| Compound | Symmetry | System | Method | Work function [eV] |
|---|---|---|---|---|
| Pd4Au4Ag | - | thin (100)-oriented layer, thickness t ≈ 8 Å (ordered-cell indices), Ni substitution at the outermost Au sites | GGA-PBEsol | 4.76 |
| (110) MgSn2 surface | C2/m | 6.1-Å-thick slab | GGA-PBEsol | 3.86 |